Simulation summary

## Q³ α-cristobalite SiO2(101) surface (4.9 SiOH nm⁻²), loss peak (mostly the O-H stretch of OH bonded to Si and Y) in the infrared difference spectrum (after less before, reacting groups only, field normal to the surface, 20 cm-1 line width) of the step Y-O-H* + HfCl4 → Y-O-HfCl3* + HCl (earlier: YCp3 binds at O-H and loses Cp as CpH, then H2O replaces the grafted group's Cp with OH, releasing CpH (twice)), 1.6 nm² cell
r2SCAN+rVV10 results
remark: not checked against measurements; one OH had gained or lost an atom beforehand, which the equation doesn't show; noisy force constants; the product may have lower forms
IR intensity loss per cell (equivalent single line of the same peak height): 28 km/mol